Calculated properties

With DFT (PBEsol), we obtain for a Ga_Au center in Au2 In2 Sn1 [P-3m1] (sublattice concentration 1/12) a density of states within about 0.4 eV of the Fermi level of 0.410 states/eV per atom.